Simulation summary

At the r2SCAN meta-GGA level, La3Pt2 in R-3 shows a reflectivity (450 nm) of 39 %, a reflectivity (550 nm) of 56 %, a reflectivity (633 nm) of 63 % and a reflectivity (650 nm) of 64 %.